First-principles data

| crystal | system | functional | remark | result |
|---|---|---|---|---|
| Na_i point defect near the interface of a-Al$_{2}$O$_{3}$ on a-InGaZn$_{4}$O$_{7}$ | 1.4 Å into the amorphous Al2O3 from interface 1, bonded to 6 O at charge +1, Fermi level at the VBM of amorphous InGaZn4O7, against bcc Na | hybrid DFT (HSE06) | one site in one model; a hybrid's energy for a metal is a doubtful reference; not checked against measurements | ΔH$_{f}$ (q = +1) -3.27 eV |
| Ir(CO)$_{3}$ adsorbed on Ir(111) with a precoverage of 6.2 CH$_{3}$C nm⁻² | A = 1.61 nm² | RPBE//rev-vdW-DF2 | the same calculation in rev-vdW-DF2 missed its lab check on clean surfaces | ΔE$_{f}$ [Ir(s), CH$_{4}$(g), H$_{2}$O(g), H$_{2}$(g) reference] 6.42 eV |